1. GaIn2P3 (P3m1), -1.5% isotropic strain within the (0001) plane: QSGW calculated band gap 1.79 eV
2. CdZnSnSe4 (I-4): HSEsol calculated band gap 1.68 eV
3. Al5As6In2P (R3m): HSE06 calculated band gap 1.68 eV
4. LiRh2Ti (P4/mmm), in the TiRh2Zn lattice: LDA (VWN)+SOC calculated band gap 0.00 eV
5. ordered SnZnS0.5Se1.5 (R3m): GW (G0W0 from r2SCAN) calculated band gap 0.92 eV
6. AsMg4P2Rb (P4/mmm): HSE06 calculated band gap 1.79 eV
7. ordered In0.25Ga0.75P0.25Sb0.75 (P3m1), ε_[1-100] = -3%, uniaxial: HSE06 (remark: doubtful) calculated band gap 0.26 eV
8. BaPt4Cd (F-43m): LDA calculated band gap 0.00 eV
9. Sc4InB2S (P-6m2): HISS calculated band gap 0.00 eV
10. GaHKP (P3m1): PBEsol+D3(BJ)+SOC calculated band gap 1.82 eV
11. ordered Mg0.25Cd0.75S (P3m1), ε_[0001] = -1.5%, uniaxial: PBEsol calculated band gap 1.47 eV
12. InRb2S4Sc (P-3m1): PBEsol calculated band gap 1.90 eV
13. Ca2F2S (I4/mmm): LDA calculated band gap 3.02 eV
14. Hf2PS2 (R-3m): HSE06+D3(BJ) calculated band gap 0.00 eV
15. Ag2CdI4 (I-42m): B3LYP+SOC calculated band gap 2.86 eV
16. As4BeGe2Mg (I-42m): HSE06 calculated band gap 0.47 eV